Computed values

Ge1 Si1 Sn2 (space group P-3m1), neutral antisite Ge on the Sn sublattice (GeSn) (next to 1 Ge and 3 Sn), 32-atom cell, from the pure elements
functional: r2SCAN
formation energy: -0.24 eV

As5 La1 (space group P21/m), neutral As vacancy (VAs) (3-fold site), 36-atom cell, As-rich
functional: PBEsol
remark: doubtful: a label or description may not fit the structure that was computed
formation energy: 0.42 eV